DFT results

bare Si(001)-2×1 surface, reaction Te (adatom) + Si (top layer) → Te (top layer) + Si (adatom) (an adatom's exchange into the top layer), 2.36 nm² supercell | transition-state theory on rev-vdW-DF2//r2SCAN+rVV10 (remark: not checked against measurements; a structure isn't fully relaxed) | log10 of the rate constant in s⁻¹ at 400 °C: 0.0 | log10 of the rate constant in s⁻¹ at 600 °C: 3.0 | log10 of the rate constant in s⁻¹ at 800 °C: 4.9 | log10 of the rate constant in s⁻¹ at 1000 °C: 6.2
H/Si(001)-(2×1), H-covered everywhere but the reaction site, reaction Br* + H* → HBr(g) (recombinative desorption) at neighbouring atoms of two dimers in one row (Si-Br and Si-H), 2.36 nm² supercell | transition-state theory on RPBE//r2SCAN+rVV10 (remark: r2SCAN+rVV10 missed its lab check on barriers; the products lie above the transition state) | log10 of the rate constant in s⁻¹ at 400 °C: -5.5 | log10 of the rate constant in s⁻¹ at 600 °C: -1.0 | log10 of the rate constant in s⁻¹ at 800 °C: 1.8 | log10 of the rate constant in s⁻¹ at 1000 °C: 3.7